First-principles data

compound, system, theory, remark, ⁶⁷Zn NMR quadrupolar coupling parameter C_Q [MHz]
"a-InGaZnO4 (low density, 4.75 g/cc)", "Zn atom (bonded to 4 O; 3.27 Å from the defect) at an O vacancy holding one H (charge +1; as H on metal; the missing O was bonded to 2 In and 1 Ga; nearest metals Ga at 1.9 Å, In at 2.4 Å, In at 2.9 Å, Zn at 3.3 Å and Zn at 4.0 Å)", HSE06 on r²SCAN geometries, such values missed their lab check; a learned potential made the glass, 42.9